Computed values

[r²SCAN] cubic Sc2O3 [Ia-3], Ir on Sc's site, on the 8a site with 6 O neighbours at a mean 2.12 Å: nearest-neighbor Ir-O distance (charge state -4) = 2.04 Å, off-centre displacement of the Ir atom at charge -4 = 1.26 Å